We ran GGA-PBE on a γ′-NbCo3(111) slab (6.2 Å thick) and found that its density of states N(E) averaged over approximately E_F ± 0.2 eV is 1.731 states/eV per atom.

We ran GGA-PBEsol on a (110) film of NiAl (about 12 Å thick, with Sn for the outermost Al) and found that its density of states N(E) averaged over approximately E_F ± 0.2 eV is 0.500 states/eV per atom.

When a MoFe2B4(001) slab [Immm, orthorhombic] (18.9 Å thick) is calculated with GGA-PBE, the density of states N(E) averaged over approximately E_F ± 0.2 eV is 0.505 states/eV per atom, the degree of spin polarisation around E_F is -55.18 % and the maximum atom-resolved spin moment is 1.735 μ_B.

When a CoNiGe2(010) slab [Pmc2_1, orthorhombic] (11.9 Å thick) is calculated with GGA-PBE, the density of states N(E) averaged over approximately E_F ± 0.2 eV is 0.394 states/eV per atom.